First-principles data

Compound	System	Theory	Remark	Result
Ga-Zn-O in the amorphous phase (Ga:Zn at. ratio 5:1)	O atom (bonded to 2 Ga and 1 Zn; 3.04 Å from the defect) at an O vacancy with one H 2.9 Å away (charge -1; as H on metal; the missing O was bonded to 3 Ga; the metals nearest to the vacant site are Ga at 1.6 Å, Ga at 1.6 Å, Ga at 2.1 Å, Ga at 3.4 Å and Ga at 3.4 Å)	DFT (r2SCAN)	such values missed their lab check; a learned potential made the glass; metals trap two of the electrons	C_Q(¹⁷O) 4.32 MHz; quadrupolar asymmetry 0.70
amorphous In-Zn oxide (In:Zn = 1:2)	O atom (bonded to 2 In and 2 Zn; 3.89 Å from the defect) at interstitial H (charge -1; as a hydroxyl; nearest metals Zn at 2.4 Å, Zn at 2.5 Å, Zn at 2.5 Å, Zn at 2.5 Å and In at 3.1 Å)	HSE06 on r2SCAN geometries	such values missed their lab check; a learned potential made the glass; it may ionize in a larger cell; metals trap two of the electrons, and in HSE06 such forms are almost never as stable as charge +1; includes a lasting rearrangement of the glass	C_Q(¹⁷O) 4.06 MHz
amorphous InGaZnO_x (In/Ga/Zn molar ratio 3/1/1)	O atom (bonded to 2 In and 2 Zn at 1.91 to 2.24 Å), defect-free, melt-quenched sample 8	DFT (r2SCAN)	such values missed their lab check; a learned potential made the glass	C_Q(¹⁷O) 2.36 MHz; quadrupolar asymmetry 0.27
amorphous InGaZnO_x (In/Ga/Zn molar ratio 3/2/1)	O atom (bonded to 2 In and 1 Ga at 1.91 to 2.09 Å), defect-free, melt-quenched sample 6	DFT (r2SCAN)	such values missed their lab check; a learned potential made the glass	C_Q(¹⁷O) 5.73 MHz; quadrupolar asymmetry 0.34
Ga-Zn-O in the amorphous phase (Ga:Zn at. ratio 1:5)	O atom (bonded to 2 Ga and 2 Zn at 1.88 to 2.29 Å), defect-free, melt-quenched sample 6	HSE06 on r2SCAN geometries	such values missed their lab check; a learned potential made the glass	C_Q(¹⁷O) 3.18 MHz
amorphous InGaZnO_x (In/Ga/Zn molar ratio 1/4/1)	O atom (bonded to 1 In and 2 Ga; 3.05 Å from the defect) at interstitial H (charge +1; as a hydroxyl; nearest metals Ga at 2.3 Å, Ga at 2.4 Å, Zn at 2.5 Å, Zn at 2.6 Å and Ga at 3.1 Å)	DFT (r2SCAN)	such values missed their lab check; a learned potential made the glass	C_Q(¹⁷O) 5.66 MHz; quadrupolar asymmetry 0.53
amorphous InGaZnO_x (In/Ga/Zn molar ratio 3/1/2)	O atom (bonded to 3 In and 1 Zn; 2.62 Å from the defect) at an O vacancy holding two H (charge +2; as one H on metal and a hydroxyl; the missing O was bonded to 4 In; nearest metals In at 2.1 Å, In at 2.3 Å, In at 2.3 Å, In at 2.6 Å and Ga at 3.5 Å)	DFT (r2SCAN)	such values missed their lab check; a learned potential made the glass	C_Q(¹⁷O) -3.09 MHz; quadrupolar asymmetry 0.70
non-crystalline InGaZnO4 formed by cooling at 3 kelvin per picosecond	O atom (bonded to 2 In and 1 Ga; 3.90 Å from the defect) at interstitial H (charge -1; as H on metal; nearest metals In at 1.8 Å, Zn at 2.5 Å, Ga at 2.9 Å, In at 3.1 Å and Ga at 3.1 Å)	HSE06 on r2SCAN geometries	such values missed their lab check; a learned potential made the glass; usually not the lowest form at this charge; includes a lasting rearrangement of the glass	C_Q(¹⁷O) 4.35 MHz
amorphous InGaZnO_x (In/Ga/Zn molar ratio 2/1/3)	O atom (bonded to 4 Zn; 3.18 Å from the defect) at an O vacancy holding one H (charge -1; as H on metal; the missing O was bonded to 2 In and 1 Ga; nearest metals In at 1.9 Å, Ga at 1.9 Å, In at 2.4 Å, Zn at 2.6 Å and Zn at 3.3 Å)	HSE06 on r2SCAN geometries	such values missed their lab check; a learned potential made the glass; it may ionize in a larger cell; metals trap two of the electrons, and in HSE06 such forms are almost never as stable as charge +1	C_Q(¹⁷O) -2.97 MHz
Ga-Zn-O in the amorphous phase (Ga:Zn at. ratio 2:1)	O atom (bonded to 2 Ga and 1 Zn at 1.85 to 2.00 Å) (the lower in coupling of 2 such), defect-free, melt-quenched sample 8	DFT (r2SCAN)	such values missed their lab check; a learned potential made the glass; the sign means little, as η is near 1	C_Q(¹⁷O) 5.00 MHz; quadrupolar asymmetry 0.99
In-Zn-O in the amorphous phase (In:Zn at. ratio 1:3)	O atom (bonded to 3 Zn; to 1 In and 3 Zn without the defect; 2.14 Å from the defect) at interstitial H (charge -1; as a hydroxyl; nearest metals In at 2.6 Å, Zn at 2.7 Å, In at 2.7 Å, Zn at 2.9 Å and Zn at 2.9 Å)	HSE06 on r2SCAN geometries	such values missed their lab check; a learned potential made the glass; it may ionize in a larger cell; metals trap two of the electrons, and in HSE06 such forms are almost never as stable as charge +1; includes a lasting rearrangement of the glass; the sign means little, as η is near 1	C_Q(¹⁷O) -3.21 MHz
In-Ga-O in the amorphous phase (In:Ga at. ratio 1:2)	O atom (bonded to 1 In and 2 Ga; 2.59 Å from the defect) at interstitial H (charge -1; as H on metal; nearest metals Ga at 1.7 Å, Ga at 1.9 Å, In at 3.3 Å, Ga at 3.4 Å and Ga at 3.4 Å)	LAK on r2SCAN geometries	such values missed their lab check; a learned potential made the glass; usually not the lowest form at this charge	C_Q(¹⁷O) 4.73 MHz